First-principles data

SnBrI in Pnma, +1% biaxial strain in the (001) plane by r2SCAN+rVV10 -> electron band mass 0.44 m0
SrB2PtO6 in R-3, biaxially strained by -1.2% in the (0001) plane by DFT (LDA) -> electron band mass 2.37 m0
lanthanum silver gold oxide (La2AgAuO4) in P-1, uniaxial [010] strain of +2% by DFT-PBEsol -> electron band mass 0.55 m0
KAgC2N2 in R-3m by DFT-PBEsol -> electron band mass 0.82 m0
zinc tin phosphide (ZnSnP2) in Aem2 by DFT-PBEsol -> electron band mass 0.06 m0
CS14 in R-3m, at 1 GPa by rev-vdW-DF2 -> electron band mass 0.49 m0
hexagonal CdSe, uniaxial [1-100] strain of -2.4% by DFT-r2SCAN -> electron band mass 0.10 m0 [measured: unstrained CdSe (wurtzite, P63mc): electron mass 0.13 m_e (300 K)]
B7As3Sb4 in R3, biaxially strained by -1.2% in the (0001) plane by DFT-PBEsol -> electron band mass 0.30 m0